DFT results

dried a-SiO₂ with strained, exposed Si sites and 1.4 free OH/nm², reaction O-H* + PH3 → O-PH2* + H2, 1.45 nm² cell, gas at 10 Pa by transition-state theory on rev-vdW-DF2//r2SCAN+rVV10 (remark: this method missed its lab check on sticking probabilities; one patch of a glass that a learned potential made; other bonds change too; the slab has a lower form; with estimated vibrations) => lg(k/s⁻¹) for the reaction starting from the adsorbed state, 250 °C -17.4
Ru(0001) with O adatoms occupying 25% of the hcp hollow sites in a (2×2) array, reaction MoO2Cl2 → MoOCl2* + O*, 1.01 nm² cell, gas at 10 Pa by transition-state theory on optB88-vdW//r2SCAN+rVV10 (remark: r2SCAN+rVV10 missed its lab check on sticking probabilities; a higher saddle may lie on the way; with estimated vibrations) => lg(k/s⁻¹) for the reaction starting from the adsorbed state, 250 °C 6.9
clean Mo(110) surface, reaction MoO2(acac)2 → MoO(acac)2* + O* (MoO2(acac)2 = bis(acetylacetonato)dioxomolybdenum) at a full inhibitor layer of butanethiol (bound by BuSH → C4H9S* + ½ H2; 5.9 per nm²), 1.54 nm² cell, gas at 10 Pa by transition-state theory on rev-vdW-DF2//r2SCAN+rVV10 (remark: not checked against measurements; from a constrained structure, not a true saddle; with estimated vibrations) => lg(k/s⁻¹) for the reaction starting from the adsorbed state, 250 °C -46.1
amorphous Al₂O₃ with 7.2 OH/nm², reaction Mo(CO)6 → Mo(CO)5* + CO at a full inhibitor layer of ethanethiol (bound by EtSH + OH* → C2H5S* + H2O; 4.5 per nm²), 1.11 nm² cell, gas at 10 Pa by transition-state theory on ωB97M-V//r2SCAN+rVV10 (remark: not checked against measurements; from a constrained structure, not a true saddle; one patch of a glass that a learned potential made; the slab has a lower form; with estimated vibrations) => lg(k/s⁻¹) for the reaction starting from the adsorbed state, 250 °C -13.9
amorphous Si₃N₄ with 4.3 NH₂ and 4.3 NH per 100 Å² of surface, reaction [C2H3O2]* + MoO2Cl2 → Cl* + [C2H3O2]MoO2Cl at a full inhibitor layer of acetic acid (bound by AcOH + NH2* → C2H3O2* + NH3; 4.3 per nm²), 1.16 nm² cell, gas at 10 Pa by transition-state theory on ωB97M-V//r2SCAN+rVV10 (remark: not checked against measurements; from a constrained structure, not a true saddle; its edge-sharing tetrahedra may be unusually reactive; one patch of a glass that a learned potential made; the slab has a lower form; with estimated vibrations) => lg(k/s⁻¹) for the reaction starting from the adsorbed state, 400 °C -1.2
amorphous Ta2O5 with 4.7 OH per nm², reaction O-H* + MoO2(acac)2 → O-MoO(OH)(acac)2* (MoO2(acac)2 = bis(acetylacetonato)dioxomolybdenum), 1.27 nm² cell, gas at 10 Pa by transition-state theory on ωB97M-V//r2SCAN+rVV10 (remark: r2SCAN+rVV10 missed its lab check on sticking probabilities; one patch of a glass that a learned potential made; the slab has a lower form; with estimated vibrations) => lg(k/s⁻¹) for the reaction starting from the adsorbed state, 250 °C 1.5
amorphous TiO₂ with 4.1 OH/nm², reaction O-[C4H12NSi]* + Hf(NMe2)4 → O-Hf(NMe2)3* + [C4H12NSi]NMe2* (Hf(NMe2)4 = tetrakis(dimethylamido)hafnium) at a full inhibitor layer of bis(dimethylamino)dimethylsilane (bound by SiMe2(NMe2)2 + H* → SiC4H12N* + C2H7N; 2.0 per nm²), 1.46 nm² cell, gas at 10 Pa by transition-state theory on HSE06-D3(BJ)//r2SCAN+rVV10 (remark: not checked against measurements; from a constrained structure, not a true saddle; one patch of a glass that a learned potential made; the true top may be higher; with estimated vibrations) => lg(k/s⁻¹) for the reaction starting from the adsorbed state, 250 °C -1.3
clean W(110) surface, reaction Mo(NMe2)4 → Mo(NMe2)3* + NMe2* (Mo(NMe2)4 = tetrakis(dimethylamido)molybdenum) at a full inhibitor layer of butanethiol (bound by BuSH → C4H9* + S* + ½ H2; 2.7 per nm²), less one molecule per cell,, 1.48 nm² cell, gas at 10 Pa by transition-state theory on optB88-vdW//r2SCAN+rVV10 (remark: not checked against measurements; from a constrained structure, not a true saddle; its electronic state is in doubt; the inhibitors move aside, over an unknown barrier; the top may be a constrained point on the way into the layer; with estimated vibrations) => lg(k/s⁻¹) for the reaction starting from the adsorbed state, 250 °C -4.7
amorphous HfO₂ with 6.7 OH/nm², reaction O-H* + HfI4 → O-HfI3* + HI at a full inhibitor layer of aniline (bound by aniline + OH* → C6H6N* + H2O; 4.2 per nm²), less one molecule per cell,, 1.19 nm² cell, gas at 10 Pa by transition-state theory on rev-vdW-DF2//r2SCAN+rVV10 (remark: not checked against measurements; one patch of a glass that a learned potential made; with estimated vibrations) => lg(k/s⁻¹) for the reaction starting from the adsorbed state, 250 °C 2.5
clean Cu(111) surface, reaction Ru(EtCp)(NC4H4) → Ru(NC4H4)* + EtCp* (Ru(EtCp)(NC4H4) = (ethylcyclopentadienyl)(pyrrolyl)ruthenium), 0.88 nm² cell, gas at 10 Pa by transition-state theory on optB88-vdW//r2SCAN+rVV10 (remark: r2SCAN+rVV10 missed its lab check on sticking probabilities; a lower, reacted state exists; crowded by its periodic images; the saddle may be that of another motion; with estimated vibrations) => lg(k/s⁻¹) for the reaction starting from the adsorbed state, 250 °C -10.5
Si(100)-(2×1):H with one H per dimer atom, reaction Si-H* + HfCl4 → Si-HfCl3* + HCl, 1.18 nm² cell, gas at 10 Pa by transition-state theory on HSE06-D3(BJ)//r2SCAN+rVV10 (remark: r2SCAN+rVV10 missed its lab check on sticking probabilities; with estimated vibrations) => lg(k/s⁻¹) for the reaction starting from the adsorbed state, 250 °C -3.5
native copper oxide modeled as Cu₂O(100) with 5.6 bridging OH nm⁻², reaction O-H* + Ru(EtCp)(NC4H4) → O-Ru(NC4H4)* + EtCpH (Ru(EtCp)(NC4H4) = (ethylcyclopentadienyl)(pyrrolyl)ruthenium), 1.43 nm² cell, gas at 10 Pa by transition-state theory on rev-vdW-DF2//r2SCAN+rVV10 (remark: this method missed its lab check on sticking probabilities; a lower path may exist; with estimated vibrations) => lg(k/s⁻¹) for the reaction starting from the adsorbed state, 250 °C -6.3